Q: What does HSE06 hybrid DFT give for C on S's site next to Se on S's site in 2H-MoS2 [P63/mmc] (2H polytype, at the measured lattice, charge 0, C3v symmetry)?
A: The mean separation of the defect's carbon atom from 3 neighbouring molybdenum atoms is 2.010 Å.